First-principles data

Calculations on a sheet of CdCl2 with DFT-PBEsol yield a mean distance to the nearest neighbour of 2.623 Å, a height between the outermost atoms of 2.868 Å, a lattice constant a of 3.805 Å and a mean distance from the Cl site to its 3 nearest neighbours of 2.623 Å. Calculations on trigonal ordered InAs<sub>0.5</sub>Sb<sub>0.5</sub> (#156) ((0001)-plane biaxial strain: +3%, cell clamped out of plane) with DFT-PBE yield a mean distance to the nearest neighbour of 2.780 Å, a shortest distance from In to its first shell of neighbours of 2.717 Å and a longest distance from In to its first shell of neighbours of 2.913 Å. With DFT-PBEsol, we obtain for orthorhombic zinc thiogallate (#40) (remark: doubtful) a mean distance to the nearest neighbour of 2.286 Å. With DFT-PBE, we obtain for an isolated sheet of Sn<sub>2</sub>WS<sub>6</sub> a mean distance to the nearest neighbour of 2.501 Å, a height between the outermost atoms of 3.313 Å, a lattice constant a of 3.466 Å, a lattice constant b of 18.92 Å and a mean distance from the Sn site to its 6 nearest neighbours of 2.672 Å. Calculations on hexagonal ZrVS<sub>2</sub>Te<sub>2</sub> (#187) (cell parameters taken from WZrS<sub>2</sub>Te<sub>2</sub>) with rVV10 yield a mean distance to the nearest neighbour of 2.716 Å and a mean distance from the V site to its 6 nearest neighbours of 2.436 Å. With DFT-PBE, we obtain for orthorhombic ordered Ga<sub>0.25</sub>Al<sub>0.75</sub>P<sub>0.75</sub>As<sub>0.25</sub> (#25) (cell parameters taken from InAl<sub>3</sub>P<sub>3</sub>As) a mean distance to the nearest neighbour of 2.446 Å and a mean distance from the Ga site to its 4 nearest neighbours of 2.447 Å. Calculations on InAlPSb (R3m) (+2.4% biaxial strain in the (0001) plane, other dimensions held) with DFT-PBEsol yield a mean distance to the nearest neighbour of 2.595 Å, a shortest distance from In to its first shell of neighbours of 2.569 Å and a longest distance from In to its first shell of neighbours of 2.750 Å. Calculations on tetragonal NiCo<sub>2</sub>Fe (#123) (cell parameters taken from FePt<sub>2</sub>Ni) with DFT-PBEsol yield a mean distance to the nearest neighbour of 2.633 Å and a mean distance from the Co site to its 12 nearest neighbours of 2.654 Å. Calculations on SrZn2P2 (P-3m1) (+1.5% shear strain between [11-20] and [0001]) with DFT-PBEsol yield a mean distance to the nearest neighbour of 2.546 Å, a shortest distance from P to its first shell of neighbours of 2.428 Å and a longest distance from P to its first shell of neighbours of 2.498 Å. Calculations on MgYAuPb (F-43m) (+2% biaxial strain in the (001) plane, other dimensions held) with DFT-PBE yield a mean distance to the nearest neighbour of 3.172 Å, a shortest distance from Y to its first shell of neighbours of 3.172 Å and a longest distance from Y to its first shell of neighbours of 3.172 Å. Calculations on Ti2CN (R-3m) (+3% biaxial strain in the (0001) plane, other dimensions held) with DFT-r2SCAN yield a mean distance to the nearest neighbour of 2.182 Å, a shortest distance from Ti to its first shell of neighbours of 2.178 Å and a longest distance from Ti to its first shell of neighbours of 2.193 Å. Calculations on an isolated sheet of Mo<sub>3</sub>TiSe<sub>4</sub>Te<sub>4</sub> (cell parameters taken from Hf<sub>3</sub>TiSe<sub>4</sub>Te<sub>4</sub>) with DFT-PBE yield a mean distance to the nearest neighbour of 2.627 Å, a height between the outermost atoms of 3.515 Å and a mean distance from the Mo site to its 6 nearest neighbours of 2.740 Å.